First-principles data

With scalar-relativistic PBE0, we obtain for an isolated pair of neutral Br and Sr atoms (lowest electronic state found, relative to the separate atoms) (remark: not checked against measurements) an interaction energy (2.2 Å apart) of -1.894 eV and an interaction energy (2.4 Å apart) of -3.300 eV.
With HSE06 on r²SCAN+rVV10 geometries, we obtain for an isolated slab with 6 metal-atom layers built from bulk non-polar Pbcn Hf₀.₅Zr₀.₅O₂ in the (010) orientation (indexed with a = 4.9 Å, b = 5.7 Å, c = 5.2 Å, alternating Hf/Zr layers, coverage of 2 H₂O per 26 Å² surface cell on each side) (remark: not checked against measurements; it may have no barrier to the lower form; sensitive to the arrangement of H; only metastable; the k-mesh can miss a band edge) an ionisation energy (face with the higher vacuum level) of 7.43 eV, an ionisation energy (face with the lower vacuum level) of 6.85 eV, an electron affinity (face with the higher vacuum level) of 1.44 eV, an electron affinity (face with the lower vacuum level) of 0.85 eV and a calculated band gap (counting any surface states) of 5.99 eV.
Calculations on Ga₂InAu₂ (P6₃/mmc, #194) with RPBE + Boltzmann transport (remark: the same calculation in r2SCAN missed its lab check) yield a phonon-limited resistivity at 673 K (along a) of 34.5 μΩ cm, a phonon-limited resistivity at 673 K (along c) of 63.5 μΩ cm and a phonon-limited resistivity at 673 K (averaged over directions) of 40.7 μΩ cm.
Calculations on an O atom (neighbours Ga at 1.84 Å (which has 4 O), Zn at 1.94 Å (4 O), Zn at 2.00 Å (4 O), In at 2.41 Å (5 O)) in amorphous In-Ga-Zn oxide (In:Ga:Zn = 1:1:4) (defect-free, quenched sample 3, 1 eV broadening, energy scale calibrated to ZnO's measured peak) with r²SCAN with a full core hole (remark: not checked against measurements; a learned potential made the glass) yield a peak cross-section of the O K-edge absorption (1st of 2 peaks) of 1.07 Mb and a peak cross-section of the O K-edge absorption (2nd of 2 peaks) of 0.43 Mb.
Calculations on HfO₂ (polar orthorhombic, No. 29) doped with Sc and Nb on 3.12% and 3.12% of the cation sites respectively (zero external stress, one Hf₃₀ScNbO₆₄ SQS supercell, one domain, index 1 for the long axis and 3 for the polar axis, pointing along P relative to fluorite) with r2SCAN meta-GGA (remark: not checked against measurements) yield a piezoelectric constant d33 of -1.5 pm/V, a piezoelectric constant d31 of -4.1 pm/V, a piezoelectric constant d32 of -1.8 pm/V, a piezoelectric constant d15 of -3.5 pm/V, a piezoelectric constant d24 of 6.8 pm/V and a piezoelectric constant d33,f of a clamped film (along c) of -3.14 pm/V.
Calculations on atomic O adsorbed on Co(0001) with rev-vdW-DF2 yield a shortest bond from adsorbate O to surface Co of 1.85 Å.
Calculations on dissociation of adsorbed SiH₃I into SiH₂I* and H* on Si-terminated TaSi₂(101̄2) with RPBE//rev-vdW-DF2 (remark: it probably has a faster way to split; the saddle is mainly another motion than the bond's breaking; the reactant is unbound in this method, so this means little; the top lies below the separated reactants or products) yield an activation barrier from the adsorbed reactant of -0.03 eV.
Calculations on the gas-phase protonolysis TS for SiH₄ + HI → SiH₃I + H₂ (singlet PES) with ωB97X-D3(BJ) yield a Si-H distance (breaking bond) of 1.72 Å, a Si-H Mayer bond order (breaking bond) of 0.37, a H-I distance (breaking bond) of 2.13 Å, a H-I Mayer bond order (breaking bond) of 0.24, a Si-I distance (forming bond) of 2.90 Å and a Si-I Mayer bond order (forming bond) of 0.55.